Calculated properties

| crystal | space group | system | theory | remark | result | expt. |
|---|---|---|---|---|---|---|
| TlAsTe2 (11-20) | R3m, rhombohedral | slab thickness = 4.2 Å | HSE06 | - | computed bandgap 1.70 eV | bulk TlAsTe2 (amorphous): optical gap 0.62 eV (300 K) |
| Ta2CrS5Se | Cm, monoclinic | - | r2SCAN | doubtful: it includes the strain energy of another functional's geometry | E_f -1.03 eV/atom | - |
| MgAl2Se4 | I-4, tetragonal | neutral Al vacancy (V_Al) (site 1 of 2), cell size N_atoms = 35 | r²SCAN+rVV10 | - | total spin moment per cell 1 Bohr magnetons; largest on-site spin moment 0.268 Bohr magnetons | - |
| Ir4Rh4Zn4AlIn3 | P-43m, cubic | - | r²SCAN+SOC | doubtful: it includes the strain energy of another functional's geometry | E_f -0.40 eV/atom | - |